Computed values

We ran scalar-relativistic LDA on an isolated system of one neutral boron atom and one neutral gallium atom (lowest electronic state found, relative to the separate atoms) (remark: not checked against measurements) and found that its interaction potential at an internuclear distance of 0.35 Å is 881.5 eV, its interaction potential at an internuclear distance of 0.4 Å is 637.4 eV, its interaction potential at an internuclear distance of 0.45 Å is 465.6 eV, its interaction potential at an internuclear distance of 0.5 Å is 340.7 eV, its interaction potential at an internuclear distance of 0.6 Å is 186.1 eV and its interaction potential at an internuclear distance of 0.7 Å is 107.4 eV. We ran scalar-relativistic PBE0 on an isolated system of one neutral bromine atom and one neutral tin atom (lowest electronic state found, relative to the separate atoms) (remark: not checked against measurements) and found that its interaction potential at an internuclear distance of 1.3 Å is 57.51 eV, its interaction potential at an internuclear distance of 1.4 Å is 37.96 eV, its interaction potential at an internuclear distance of 1.5 Å is 24.53 eV, its interaction potential at an internuclear distance of 1.6 Å is 15.23 eV, its interaction potential at an internuclear distance of 1.8 Å is 4.389 eV and its interaction potential at an internuclear distance of 2 Å is -0.613 eV. We ran scalar-relativistic MP2 on an isolated system of one neutral selenium atom and one neutral tantalum atom (lowest electronic state found, relative to the separate atoms) (remark: not checked against measurements) and found that its interaction potential at an internuclear distance of 0.6 Å is 1534.1 eV, its interaction potential at an internuclear distance of 0.7 Å is 844.4 eV, its interaction potential at an internuclear distance of 0.8 Å is 495.6 eV and its interaction potential at an internuclear distance of 0.9 Å is 303.8 eV. When an isolated system of one neutral krypton atom and one neutral thallium atom (lowest electronic state found, relative to the separate atoms) is calculated with scalar-relativistic PBE0 (remark: not checked against measurements; lacks spin-orbit coupling, which matters here), the interaction potential at an internuclear distance of 1.8 Å is 12.80 eV, the interaction potential at an internuclear distance of 2 Å is 6.523 eV, the interaction potential at an internuclear distance of 2.2 Å is 3.338 eV, the interaction potential at an internuclear distance of 2.4 Å is 1.688 eV, the interaction potential at an internuclear distance of 2.6 Å is 0.831 eV and the interaction potential at an internuclear distance of 2.8 Å is 0.390 eV. When an isolated system of one neutral lithium atom and one neutral vanadium atom (lowest electronic state found, relative to the separate atoms) is calculated with scalar-relativistic PBE0 (remark: not checked against measurements), the interaction potential at an internuclear distance of 0.7 Å is 69.28 eV, the interaction potential at an internuclear distance of 0.8 Å is 43.51 eV, the interaction potential at an internuclear distance of 0.9 Å is 27.31 eV, the interaction potential at an internuclear distance of 1 Å is 17.41 eV, the interaction potential at an internuclear distance of 1.1 Å is 11.53 eV and the interaction potential at an internuclear distance of 1.2 Å is 7.820 eV. When an isolated system of one neutral vanadium atom and one neutral arsenic atom (lowest electronic state found, relative to the separate atoms) is calculated with scalar-relativistic Hartree-Fock (remark: not checked against measurements), the interaction potential at an internuclear distance of 2 Å is 1.639 eV. We ran scalar-relativistic CCSD(T) on an isolated system of one neutral zirconium atom and one neutral barium atom (lowest electronic state found, relative to the separate atoms) (remark: not checked against measurements) and found that its interaction potential at an internuclear distance of 0.35 Å is 8521.6 eV, its interaction potential at an internuclear distance of 0.4 Å is 5857.9 eV, its interaction potential at an internuclear distance of 0.45 Å is 4215.0 eV, its interaction potential at an internuclear distance of 0.5 Å is 3134.8 eV, its interaction potential at an internuclear distance of 0.6 Å is 1802.9 eV and its interaction potential at an internuclear distance of 0.7 Å is 1053.2 eV. We ran scalar-relativistic r²SCAN on an isolated system of one neutral potassium atom and one neutral gold atom (lowest electronic state found, relative to the separate atoms) (remark: not checked against measurements) and found that its interaction potential at an internuclear distance of 2.2 Å is -1.397 eV and its interaction potential at an internuclear distance of 2.4 Å is -2.267 eV.